DFT results

Q: What does r2SCAN with HSE06 band edges give for Ti on 6H-SiC(000-1) (remark: this method failed its lab check)?
A: The φBn is 0.48 eV and the φBp is 2.42 eV.
In experiments on Ti on SiC (6H), the Schottky barrier for electrons is 1.1 eV ((000-1) face, laterally homogeneous, extrapolated to n=1, I/V) and the Schottky barrier for holes is 2.04 eV ((0001) face, p-type, not corrected for image-force lowering, internal photoemission yield).

Q: What does r2SCAN+rVV10 with HSE06 band edges give for I4/mmm TaNi2(001) on 6H SiC(10-10) (remark: this method failed a lab check: a barrier's change between two metals on one substrate)?
A: The φBn is 1.36 eV and the φBp is 1.56 eV.

Task: estimate the r2SCAN meta-GGA result for Ge in place of Si at the interface of Sc3Si5(11-20) on Si(001) (1.12×10¹⁴ per cm²) (remark: an idealized interface; this method failed its lab check).
Answer: electron barrier height 0.07 eV and p-type Schottky barrier height 0.70 eV

Task: estimate the r2SCAN+rVV10 with HSE06 band edges result for a PtSe₂(0001) (P3̄m1)/AgInTe₂(001) (I4̄2d) stack (remark: this method failed a lab check: a barrier's change between two metals on one substrate).
Answer: φBn -0.14 eV and φBp 0.93 eV

Task: estimate the r2SCAN with HSE06 band edges result for H-terminated diamond(110) with a LaPd₅ overlayer (remark: this method failed its lab check).
Answer: φBn 4.49 eV and φBp 0.81 eV

Q: What does r2SCAN with HSE06 band edges give for BAs(110) with a PdSn overlayer (remark: this method failed its lab check)?
A: The φBn is 1.41 eV and the φBp is 0.35 eV.

Task: estimate the r2SCAN+rVV10 with HSE06 band edges result for a RuAl(110) (Pm3̄m)/YCrO₃(100) (Pnma) stack (remark: this method failed a lab check: a barrier's change between two metals on one substrate).
Answer: φBn 1.41 eV and φBp 3.02 eV

Q: What does r2SCAN with hybrid band edges give for a Ge channel with a HfO₂ dielectric (remark: a learned potential made the glass; this method failed its lab check)?
A: The barrier height for electrons going from Ge to HfO₂ is 2.696 eV and the barrier height for holes going from Ge to HfO₂ is 2.919 eV.
When the interface of Ge with HfO2 is measured, the conduction band offset is 2.2 eV (HfO2's edge is the higher, film, oxide grown by MBE, internal photoemission) and the valence band offset is 3 eV (Ge's edge is the higher, film, oxide grown by MOCVD, internal photoemission).

Q: What does r2SCAN+rVV10 with HSE06 band edges give for monolayer MoSe2 on graphite (remark: this method failed a lab check: a barrier's change between two contacts, against spectra)?
A: The φBn is 0.693 eV and the φBp is 1.112 eV.

Q: What does r2SCAN+rVV10 with HSE06 band edges give for an Ir(110) (Fm3̄m)/SrIn₂O₄(001) (Pnma) stack (remark: this method failed a lab check: a barrier's change between two metals on one substrate)?
A: The φBn is 0.44 eV and the φBp is 3.05 eV.

Task: estimate the HSE06 hybrid DFT result for Sb_Si at the NiSi(001)/Si(001) interface (1.12 × 10¹⁴ atoms per square centimeter) (remark: a lone dopant may differ; an idealized interface; the same calculation in r2SCAN failed its lab check).
Answer: electron barrier height 0.68 eV and p-type Schottky barrier height 0.47 eV

Task: estimate the r2SCAN+rVV10 with HSE06 band edges result for a LaNi₂(100) (Fd3̄m)/Nb₂Se₉(001) (P1̄) stack (remark: this method failed a lab check: a barrier's change between two metals on one substrate).
Answer: φBn 0.38 eV and φBp 1.11 eV

Q: What does r2SCAN with hybrid band edges give for amorphous Si0.8Hf0.2O2 on Si (remark: a learned potential made the glass; this method failed its lab check)?
A: The barrier height for electrons going from Si to Si₀.₈Hf₀.₂O₂ is 2.682 eV and the barrier height for holes going from Si to Si₀.₈Hf₀.₂O₂ is 5.157 eV.

Q: What does r2SCAN+rVV10 with HSE06 band edges give for a ScPt(110) (Pm3̄m)/Ta₃N₅(001) (Cmcm) stack (remark: this method failed a lab check: a barrier's change between two metals on one substrate)?
A: The φBn is 0.19 eV and the φBp is 2.05 eV.

Task: estimate the r2SCAN+rVV10 with HSE06 band edges result for monolayer GeS on Cu(111) (remark: this method failed a lab check: a barrier's change between two contacts, against spectra).
Answer: φBn 0.98 eV and φBp 1.42 eV

Task: estimate the r2SCAN+rVV10 with HSE06 band edges result for Pd(001) deposited on Ta₃N₅(110) (pseudobrookite type).
Answer: φBn 0.80 eV

Task: estimate the r2SCAN+rVV10 with HSE06 band edges result for a Cr₃C₂(001) (Pnma)/Si₃N₄(101̄0) (P31c) stack (remark: this method failed a lab check: a barrier's change between two metals on one substrate).
Answer: φBn 3.91 eV and φBp 2.23 eV

Task: estimate the r2SCAN+rVV10 with HSE06 band edges result for a HoHg(110) (Pm3̄m)/InSe(0001) (P6̄m2) stack (remark: this method failed a lab check: a barrier's change between two metals on one substrate; 4f levels left out).
Answer: φBn 0.80 eV and φBp 0.30 eV

Q: What does r2SCAN+rVV10 with HSE06 band edges give for a Pd₃S(001) (Cmcm)/LaNbO₄(110) (C2/c) stack (remark: this method failed a lab check: a barrier's change between two metals on one substrate)?
A: The φBn is 2.20 eV and the φBp is 3.06 eV.

Task: estimate the r2SCAN+rVV10 with HSE06 band edges result for Im-3m Na(110) on Ia-3 Dy2O3(110) (remark: this method failed a lab check: a barrier's change between two metals on one substrate; 4f levels left out).
Answer: φBn 1.16 eV and φBp 4.33 eV

Task: estimate the r2SCAN with HSE06 band edges result for β-Ga₂O₃(100) with an Ag₃Sb overlayer (remark: this method failed its lab check).
Answer: φBn 0.66 eV and φBp 3.53 eV

Task: estimate the r2SCAN+rVV10 with HSE06 band edges result for Rh(001) deposited on CaZrO₃(001) (orthorhombic perovskite type).
Answer: φBn 2.20 eV

Q: What does r2SCAN with HSE06 band edges give for ScSn2 on c-BN(001) (remark: this method failed its lab check)?
A: The φBn is 2.52 eV and the φBp is 3.26 eV.

Q: What does r2SCAN with hybrid band edges give for a 4H-SiC channel with a Ba₀.₇Sc₀.₃O₁.₁₅ dielectric (remark: a learned potential made the glass; this method failed a lab check: barrier for electrons)?
A: The barrier height for electrons going from 4H-SiC to Ba₀.₇Sc₀.₃O₁.₁₅ is -0.02 eV.

Task: estimate the r2SCAN with HSE06 band edges result for Si(001) with an Y₅Si₃ overlayer, with interfacial As (remark: this method failed its lab check).
Answer: φBn 0.17 eV and φBp 0.95 eV

Task: estimate the r2SCAN with HSE06 band edges result for ZnS(110) with a Cr₃Ga overlayer (remark: this method failed its lab check).
Answer: φBn 1.52 eV and φBp 1.84 eV

Q: What does r2SCAN with HSE06 band edges give for ErS on Si(110) (remark: this method failed its lab check; 4f levels left out)?
A: The φBn is 0.80 eV and the φBp is 0.32 eV.

Task: estimate the r2SCAN+rVV10 with HSE06 band edges result for a TiC(100) (Fm3̄m)/BaCeO₃(010) (Pnma) stack (remark: this method failed a lab check: a barrier's change between two metals on one substrate).
Answer: φBn 1.34 eV and φBp 2.56 eV

Task: estimate the r2SCAN with HSE06 band edges result for Si(111) with a La₅Si₃ overlayer, with interfacial B (remark: this method failed its lab check).
Answer: φBn 0.44 eV and φBp 0.68 eV

Q: What does r2SCAN+rVV10 with HSE06 band edges give for a TmIn₃(111) (Pm3̄m)/Ba₃P₂O₈(0001) (R3̄m) stack (remark: this method failed a lab check: a barrier's change between two metals on one substrate; 4f levels left out)?
A: The φBn is 3.89 eV and the φBp is 3.17 eV.

Task: estimate the r2SCAN with HSE06 band edges result for WN on c-BN(001) (remark: this method failed its lab check).
Answer: φBn 3.19 eV and φBp 2.59 eV

Q: What does r2SCAN with HSE06 band edges give for InP(110) with an ErSi overlayer (remark: this method failed a lab check: a barrier's change between two contacts on one III–V crystal; this method failed a lab check: a barrier's change between two nitrides or other such compounds on Si or Ge; 4f levels left out)?
A: The φBn is 0.20 eV and the φBp is 1.14 eV.